DFT results

| Formula | Space group | System | Theory | Remark | ΔE_f [eV] |
|---|---|---|---|---|---|
| Zn3SSe2 | Cm | neutral V_{Se} (site 4 of 4), vs. pure elements, 36 atoms/cell | HSE06 | - | 3.74 |
| IrAgCu6 | P4/mmm | neutral V_{Cu} (next to 2 Ag, 8 Cu and 2 Ir), vs. pure elements, 32 atoms/cell | TM | doubtful: it includes the strain energy of another functional's geometry | 1.66 |
| NbSnPtS6 | P3m1 | neutral Sn_{i}, vs. pure elements, 36 atoms/cell | rVV10 | - | 0.56 |
| Ga2BP3 | P3m1 | neutral V_{P} (next to 3 B and 1 Ga), vs. pure elements, 24 atoms/cell | r2SCAN | - | 2.55 |